Computed values

crystal; symmetry; functional; formation energy [eV/atom]
K3Li2F7; P2/m; r²SCAN; -2.53
MgTiO4B; P21/c; r2SCAN+U; -3.02
Ca10P6O24Te; P-3; r²SCAN; -3.09
V3GeN; Cmcm; r²SCAN; -0.80
WCs6Cl12; R-3; r2SCAN+rVV10; -1.78
PdCu2Tl3F9; C2; r2SCAN+U; -1.84
CaCuF5; P21/c; r²SCAN; -2.76
Na6CrP4; P63mc; r²SCAN; -0.45